Crystal	Symmetry	System	Method	Remark	Result
hexagonal Y-Sn compound Y5Sn3	P6_3/mcm	(0001) facet	DFT-r2SCAN	on (0001), C next to Y, H to Sn and Y	barrier to splitting adsorbed CH4 in r2SCAN 1.09 eV; barrier to splitting gaseous CH4 in r2SCAN 0.77 eV; transition-state energy for splitting CH4 in r2SCAN 0.77 eV
TaWGe	P-62m	(11-21) surface	DFT-r2SCAN	on the WGe side of (11−21), next to W	barrier to splitting adsorbed CH4 in r2SCAN 0.34 eV; transition-state energy for splitting CH4 in r2SCAN -0.01 eV
FeCr2S4	C2/m	(20-1) surface	DFT-r2SCAN	on (20−1), C next to Cr, H to S	barrier to splitting adsorbed CH4 in r2SCAN 1.67 eV; barrier to splitting gaseous CH4 in r2SCAN 1.56 eV; energy of CH4's fragments side by side in r2SCAN 1.15 eV; transition-state energy for splitting CH4 in r2SCAN 1.56 eV
tetragonal Ba3HfTi2N6 (barium hafnium titanium nitride)	P4/nmm	(001) facet	DFT-r2SCAN	on (001), C next to Ba, H to Ba and N	barrier to splitting adsorbed CH4 in r2SCAN 0.67 eV; barrier to splitting gaseous CH4 in r2SCAN 0.55 eV; transition-state energy for splitting CH4 in r2SCAN 0.55 eV
monoclinic IrIn31Sb32 (iridium indium antimonide)	Cm	(010) facet	DFT-r2SCAN	on the IrIn15Sb16 side of (010), next to Ir	barrier to splitting adsorbed CH4 in r2SCAN 0.26 eV; barrier to splitting gaseous CH4 in r2SCAN 0.06 eV; energy of CH4's fragments side by side in r2SCAN -0.41 eV; transition-state energy for splitting CH4 in r2SCAN 0.06 eV
monoclinic Cu2ZnSiTeSe3	Cm	(010) facet	DFT-r2SCAN	on (010), next to Cu	barrier to splitting adsorbed CH4 in r2SCAN 1.33 eV; barrier to splitting gaseous CH4 in r2SCAN 1.22 eV; transition-state energy for splitting CH4 in r2SCAN 1.22 eV
monoclinic SnIr2Te2S	Pm	(010) facet	DFT-r2SCAN	on (010), next to Ir	barrier to splitting adsorbed CH4 in r2SCAN 0.51 eV; barrier to splitting gaseous CH4 in r2SCAN 0.35 eV; transition-state energy for splitting CH4 in r2SCAN 0.35 eV
palladseite (Pd17Se15)	-	(100) facet	DFT-r2SCAN	on the Pd3Se2 side of (100), next to Pd	barrier to splitting adsorbed CH4 in r2SCAN 0.97 eV; barrier to splitting gaseous CH4 in r2SCAN 0.74 eV; energy of CH4's fragments side by side in r2SCAN 0.55 eV; transition-state energy for splitting CH4 in r2SCAN 0.74 eV
orthorhombic Sc-Hf-Sn compound Sc3Hf2Sn3	Pnma	(011) facet	DFT-r2SCAN	on (011), next to Hf and Sc	barrier to splitting adsorbed CH4 in r2SCAN 0.67 eV; barrier to splitting gaseous CH4 in r2SCAN 0.41 eV; transition-state energy for splitting CH4 in r2SCAN 0.41 eV
orthorhombic La-Ni-Bi compound La2NiBi	Pnma	(101) facet	DFT-r2SCAN	on (101), C next to La, H to La and Ni	barrier to splitting adsorbed CH4 in r2SCAN 0.80 eV; barrier to splitting gaseous CH4 in r2SCAN 0.66 eV; energy of CH4's fragments side by side in r2SCAN -1.07 eV; transition-state energy for splitting CH4 in r2SCAN 0.66 eV
trigonal SrO (strontium oxide)	P-3m1	(11-218) facet	DFT-r2SCAN	on (1 1 −2 18), C next to Sr, H to O and Sr	barrier to splitting adsorbed CH4 in r2SCAN 0.54 eV; barrier to splitting gaseous CH4 in r2SCAN 0.34 eV; transition-state energy for splitting CH4 in r2SCAN 0.34 eV
hexagonal TaWSi (tantalum tungsten silicide)	P-62m	(11-21) facet	DFT-r2SCAN	on the WSi side of (11−21), C next to W, H to Ta and W	barrier to splitting adsorbed CH4 in r2SCAN 0.30 eV; transition-state energy for splitting CH4 in r2SCAN -0.13 eV; energy of CH4's fragments side by side in r2SCAN -0.72 eV
orthorhombic YMoN2 (yttrium molybdenum nitride)	Pnma	(103) facet	DFT-r2SCAN	on (103), next to Mo	barrier to splitting adsorbed CH4 in r2SCAN 0.50 eV; barrier to splitting gaseous CH4 in r2SCAN 0.41 eV; energy of CH4's fragments side by side in r2SCAN -0.67 eV; transition-state energy for splitting CH4 in r2SCAN 0.41 eV
Ba2HfZrN4	I-4	(100) surface	DFT-r2SCAN	on (100), C next to Ba, H to Ba and N	barrier to splitting adsorbed CH4 in r2SCAN 0.47 eV; barrier to splitting gaseous CH4 in r2SCAN 0.08 eV; transition-state energy for splitting CH4 in r2SCAN 0.08 eV
monoclinic Cu3AsSe2S2	C2	(101) facet	DFT-r2SCAN	on (101), C next to Cu, H to Cu and Se	barrier to splitting adsorbed CH4 in r2SCAN 1.84 eV; barrier to splitting gaseous CH4 in r2SCAN 1.76 eV; transition-state energy for splitting CH4 in r2SCAN 1.76 eV
tetragonal La-Ni-Rh-Ga compound LaNiRhGa2	P4/nmm	(112) facet	DFT-r2SCAN	on (112), C next to La and Rh, H to Rh	barrier to splitting adsorbed CH4 in r2SCAN 1.01 eV; barrier to splitting gaseous CH4 in r2SCAN 0.78 eV; transition-state energy for splitting CH4 in r2SCAN 0.78 eV
monoclinic Zn12ScZrTi4O7N11	Pc	(010) facet	DFT-r2SCAN	on (010), C next to Sc, H to O and Sc	barrier to splitting adsorbed CH4 in r2SCAN 0.84 eV; barrier to splitting gaseous CH4 in r2SCAN 0.47 eV; transition-state energy for splitting CH4 in r2SCAN 0.47 eV
tetragonal Ir3Pt19Cu2Si12 (iridium platinum copper silicide)	P-42m	(113) facet	DFT-r2SCAN	on the Ir3Pt7Cu2 side of (113), next to Ir	barrier to splitting adsorbed CH4 in r2SCAN 0.47 eV; barrier to splitting gaseous CH4 in r2SCAN 0.34 eV; energy of CH4's fragments side by side in r2SCAN -0.10 eV; transition-state energy for splitting CH4 in r2SCAN 0.34 eV